With r2SCAN+SOC, we obtain for C16H18N2 [P-1] a valence-band spin-splitting energy of 0.00 meV, a spin-splitting parameter α of the valence band of 0.00 eV Å, an energy separation of the spin-split conduction bands of 0.00 meV and a CB spin-splitting coefficient α of 0.00 eV Å.
Calculations on C6H16N6O10Zn [C2/c] with r2SCAN+SOC yield a valence-band spin-splitting energy of 0.00 meV, a spin-splitting parameter α of the valence band of 0.00 eV Å, an energy separation of the spin-split conduction bands of 0.00 meV and a CB spin-splitting coefficient α of 0.00 eV Å.
With r2SCAN+SOC, we obtain for KZnAlF6 [Pnma] a valence-band spin-splitting energy of 0.00 meV, a spin-splitting parameter α of the valence band of 0.00 eV Å, an energy separation of the spin-split conduction bands of 0.00 meV and a CB spin-splitting coefficient α of 0.00 eV Å.
With r2SCAN+SOC, we obtain for Cs3Pb2I3Br4 [Immm] a valence-band spin-splitting energy of 0.00 meV, a spin-splitting parameter α of the valence band of 0.00 eV Å, an energy separation of the spin-split conduction bands of 0.00 meV and a CB spin-splitting coefficient α of 0.00 eV Å.
With r2SCAN+SOC, we obtain for BaTa2O6 [Pbam] a valence-band spin-splitting energy of 0.00 meV, a spin-splitting parameter α of the valence band of 0.00 eV Å, an energy separation of the spin-split conduction bands of 0.00 meV and a CB spin-splitting coefficient α of 0.00 eV Å.
Calculations on clinopyroxene ZnSiO3 [C2/c] with r2SCAN+SOC yield a valence-band spin-splitting energy of 0.00 meV, a spin-splitting parameter α of the valence band of 0.00 eV Å, an energy separation of the spin-split conduction bands of 0.00 meV and a CB spin-splitting coefficient α of 0.00 eV Å.
With r2SCAN+SOC, we obtain for C2H7BF4N4O [P2_1/c] a valence-band spin-splitting energy of 0.00 meV, a spin-splitting parameter α of the valence band of 0.00 eV Å, an energy separation of the spin-split conduction bands of 0.00 meV and a CB spin-splitting coefficient α of 0.00 eV Å.
With r2SCAN+SOC, we obtain for Zr2ON2 [P1] a valence-band spin-splitting energy of 10 meV and an energy separation of the spin-split conduction bands of 0.00 meV.
Calculations on K2Ag2SnTe4 [Fmm2] with r2SCAN+SOC yield a valence-band spin-splitting energy of 18 meV, a spin-splitting parameter α of the valence band of 0.34 eV Å, an energy separation of the spin-split conduction bands of 6 meV and a CB spin-splitting coefficient α of 0.26 eV Å.
Calculations on GeH3SBr3 [Pc] with r2SCAN+SOC yield a valence-band spin-splitting energy of 5 meV, a spin-splitting parameter α of the valence band of 0.29 eV Å, an energy separation of the spin-split conduction bands of 6 meV and a CB spin-splitting coefficient α of 0.18 eV Å.
With r2SCAN+SOC, we obtain for Ag2CdGeS4 [I-42m] a valence-band spin-splitting energy of 1 meV, a spin-splitting parameter α of the valence band of 0.08 eV Å, an energy separation of the spin-split conduction bands of 0.00 meV and a CB spin-splitting coefficient α of 0.10 eV Å.
With r2SCAN+SOC, we obtain for AsP [C2/m] a valence-band spin-splitting energy of 0.00 meV, a spin-splitting parameter α of the valence band of 0.00 eV Å, an energy separation of the spin-split conduction bands of 0.00 meV and a CB spin-splitting coefficient α of 0.00 eV Å.